baddeleyite-type HfO2, interstitial nitrogen (N_i), net spin 0 μB at charge -1 and 1 μB at charge -2 by hybrid DFT (HSE06) (remark: one charge is never the lowest (negative U)) -> ΔQ (-1/-2) 6.18 amu^½ Å, maximum atomic displacement between charge states -1 and -2 0.75 Å